DFT-HSE06 predicts that Pb2HgCl6 [P-62m] has a calculated E_g (direct) of 3.44 eV. HSE06 with spin-orbit coupling predicts that intermetallic Cs₂ZnSn [Cmcm] has a calculated bandgap of 1.07 eV. DFT-PBEsol gives intermetallic ThPt₅Sn [R3̄] a density of 17.26 g cm⁻³ and a total DOS at the Fermi energy of 0.44 per eV per atom. DFT-r2SCAN predicts that intermetallic MnCoNi [P4/nmm] has a total magnetic moment per atom of 2.09 μB/atom. DFT-HSE06 predicts that ordered LiMg₀.₅Cd₀.₅P [P4̄m2] has a calculated bandgap of 2.06 eV. DFT-HSE06 predicts that NaK₂IF₂ [Pnma] has a calculated E_g (direct) of 3.68 eV. DFT-r2SCAN predicts that ordered Na₀.₅Li₀.₅CuS [Pmc2₁] has an E_f of -0.80 eV atom⁻¹. In experiments on SiTe2 (phase not stated), the density is 4.39 g/cm³. r²SCAN+rVV10 gives SiTe₂ [C222] a density of 4.56 g cm⁻³, a formation energy ΔE_cp relative to the most competing phases of 27 meV/atom and a cohesion energy of 3.33 eV atom⁻¹. r²SCAN+rVV10 gives zircon-type ScAsO₄ an E_f of -2.53 eV atom⁻¹. DFT-r2SCAN gives Ni₅Sb (nickel antimonide) [R32] (remark: the magnetic order is undecided) a max. atomic moment of 0.47 μ_B, a volume magnetization μ_0M of 0.00 T, a spin polarization ratio at the Fermi energy (absolute value) of 0.0 % and an energy advantage of parallel spin alignment over the best alternative arrangement of -1.6 meV per magnetic atom. DFT-r2SCAN gives V₃Cr₂OsSi₂ (vanadium chromium osmium silicide) [Pmm2] an atomic volume of 12.5 Å³ per atom. DFT-PBE predicts that Ca₃AsN [Pnma] has a total magnetic moment per atom of 0.00 μB/atom. DFT-HSE06 predicts that BAsO₄ [C222₁] has a calculated bandgap of 6.48 eV. r²SCAN+rVV10 gives Cs₂AgBr₄ (cesium silver bromide) [I4/mmm] an E_f of -1.35 eV atom⁻¹. DFT-PBE gives K₃TaTe₄ (potassium tantalum telluride) [Cmc2₁] a density of 4.09 g cm⁻³, a formation energy ΔE_cp relative to the most competing phases of -52 meV/atom and a cohesion energy of 3.34 eV atom⁻¹. DFT-r2SCAN gives Ca3Pt2Sn3 [P-62m] an E_f of -0.79 eV atom⁻¹.